DFT results

## RuAl(100)/ZnSnO<sub>3</sub>(11-20) stack
r²SCAN+rVV10 results
remark: this method failed a lab check: work of separation
work of separation: 2.82 J/m²

## YFeO<sub>3</sub>(110)/Sr<sub>3</sub>P<sub>2</sub>O<sub>8</sub>(0001) stack
r²SCAN+rVV10 results
work of separation: 1.44 J/m²
shortest distance across: 2.30 Å
interface dipole: 1.30 eV

## Ag<sub>2</sub>O(110)/rhombohedral BaTiO<sub>3</sub>(11-20) stack
r²SCAN+rVV10 results
work of separation: 1.03 J/m²
shortest distance across: 2.19 Å
interface dipole: 0.05 eV

## ScAl<sub>3</sub>N<sub>4</sub>(010) [wurtzite (11-20)]/BiO<sub>2</sub>(100) stack
r²SCAN+rVV10 results
work of separation: 1.92 J/m²
shortest distance across: 1.74 Å
interface dipole: 0.14 eV